Within r2SCAN, the (201) surface of ZrNiSi (Pnma) (no spin) is found to have a work function of 3.75 eV.
a NiFeSi4(100) slab (No. 123) (without spin polarization) was studied in r2SCAN, where its work function equals 5.05 eV.
Within PBEsol, the (10-12) surface of Ni2TaSi (P63/mmc) (no spin) is found to have a work function of 4.55 eV.
an Al2Cu2Sr(103) slab (No. 139) was studied in r2SCAN, where its work function equals 3.51 eV.
Within r2SCAN+rVV10, a (10-10) slab of aluminum(I) oxide (Al2O) (No. 164) is found to have a work function of 3.83 eV.
Within r2SCAN, the (001) surface of Ni4B3 (P21/c) (no spin) is found to have a work function of 4.80 eV.
The (10-12) surface of Ta3C2N (P63/mmc) was studied in r2SCAN, where its work function equals 3.66 eV.
a GaIr4Fe2Li(213) slab (No. 141) was studied in r2SCAN, where its work function equals 4.07 eV.
Within r2SCAN, an OsRe3Sc2(10-10) slab (No. 194) is found to have a work function of 3.66 eV.
Within r2SCAN, the (301) surface of YCoAl (Imma) is found to have a work function of 3.06 eV.
an Al3Cu2(01-11) slab (No. 164) was studied in r2SCAN, where its work function equals 4.23 eV.
Within r2SCAN, a Rh3Sr2(0001) slab (No. 166) is found to have a work function of 1.81 eV.
The (100) surface of Co19Si8B4 (C2) was studied in r2SCAN, where its work function equals 4.81 eV.
Within r2SCAN, the (110) surface of half-Heusler NbRuSb (F-43m) is found to have a work function of 4.17 eV.
Within r2SCAN, a Ni8La3P8(103) slab (No. 123) (without spin polarization) is found to have a work function of 4.36 eV.
a Nb8Rb3O12(001) slab (No. 139) was studied in r2SCAN, where its work function equals 1.25 eV.